amorphous In-Zn oxide (In:Zn = 5:1), nearest metal to an H on metal at an O vacancy holding one H (charge -1; with two electrons trapped on metals) by LAK ΔSCF on r2SCAN geometries (remark: not checked against measurements; a learned potential made the glass; without the cell's charged background, about 0.2 eV higher per unit of positive charge; most sites may ionize in a larger cell; some sites aren't minima in HSE06; most sites are probably less stable than at charge +1) => mean In 3d core-level binding-energy shift over 11 In sites (relative to the In mean in the defect-free film) -0.06 eV, lowest In 3d binding energy shift among 11 In sites with respect to the In average in the defect-free film -0.69 eV, XPS binding-energy shift of In 3d from the indium average in the defect-free film (highest value among 11 sites where the probed atom is In) 0.42 eV, In 3d core-level shift (CLS) from the mean In 3d binding energy of the defect-free film, averaged over the 7 sites with 4 O and 1 H nearest neighbours 0.04 eV, In 3d core-level shift (CLS) from the mean In 3d binding energy of the defect-free film, averaged over the 3 sites with 5 O and 1 H nearest neighbours -0.31 eV
Al2O3 (amorphous) on In2O3(001) (bixbyite), In atom (bonded to 4 O at 2.15 to 2.27 Å and 1 In at 2.82 Å; 2.2 Å from the defect's centre; 1.3 Å into the bixbyite In2O3 from the interface) at an O vacancy (charge 0; 0.1 Å into the amorphous Al2O3 from the interface) in a stack by PBEsol ΔSCF on HSE06 geometries (remark: atoms' shifts narrowly missed their lab check; one small model of the interface; includes a wider rearrangement of the stack) => ΔEB(In 3d) relative to the same atom in the defect-free system -0.28 eV, In 3d ΔBE, initial-state part (with defect minus without, same atom) 0.28 eV, screening part of the defect-induced In 3d core-level shift (same atom, with vs. without the defect) -0.56 eV